First-principles data

* Si₀.₅K₀.₃P₀.₂O₁.₆₅ glass: r2SCAN+rVV10 (remark: a learned potential made the glass) harmonic heat capacity (100 K) 0.328 J/(g K), harmonic heat capacity (150 K) 0.460 J/(g K), harmonic heat capacity (200 K) 0.567 J/(g K), harmonic heat capacity (250 K) 0.655 J/(g K), harmonic heat capacity (300 K) 0.728 J/(g K), harmonic heat capacity (400 K) 0.839 J/(g K)
* Hf₀.₆₇Al₀.₃₃O₁.₈₃₅ glass: r2SCAN+rVV10 (remark: a learned potential made the glass) harmonic heat capacity (100 K) 0.125 J/(g K), harmonic heat capacity (150 K) 0.192 J/(g K), harmonic heat capacity (200 K) 0.248 J/(g K), harmonic heat capacity (250 K) 0.292 J/(g K), harmonic heat capacity (300 K) 0.325 J/(g K), harmonic heat capacity (400 K) 0.368 J/(g K)
* Si₀.₇N₀.₁₉H₀.₁₁ glass (2.304 g/cc): r2SCAN+rVV10 (remark: a learned potential made the glass) harmonic heat capacity (500 K) 0.927 J/(g K), harmonic heat capacity (600 K) 0.969 J/(g K)
* Si₀.₆B₀.₄OxNy glass (N/(N+O) = 0.46): r2SCAN+rVV10 (remark: a learned potential made the glass) harmonic heat capacity (100 K) 0.231 J/(g K), harmonic heat capacity (150 K) 0.387 J/(g K), harmonic heat capacity (200 K) 0.528 J/(g K), harmonic heat capacity (250 K) 0.653 J/(g K), harmonic heat capacity (300 K) 0.761 J/(g K), harmonic heat capacity (400 K) 0.932 J/(g K)